r2SCAN+rVV10 gives Mo(C6H6)2 adsorbed on a full inhibitor layer of acetic acid (bound by AcOH + NH2* → C2H3O2* + NH3; 4.3 per nm²), less one molecule per cell, on amorphous Si3N4 film surface with NH2 and NH site densities of 4.3 and 4.3 nm⁻², respectively (cell footprint 1.16 nm²) (remark: one patch of a glass that a learned potential made; the slab has a lower form) a shortest adsorbate–surface C–H distance (C of the adsorbate, H of the surface) of 2.40 angstrom, a Mo height of the precursor above the pristine layer's top heavy atom of 1.3 angstrom and a Bader charge of the adsorbate of 0.03 e.
r2SCAN+rVV10 predicts that (dimethylamino)trimethylsilane adsorbed on (101) surface of α-cristobalite SiO2 at a coverage of 4.9 OCH3 nm⁻² (cell footprint 1.63 nm²) (remark: a lower, reacted state exists) has a shortest adsorbate–surface C–H distance (C of the adsorbate, H of the surface) of 2.56 angstrom and a Bader charge of the adsorbate of 0.02 e.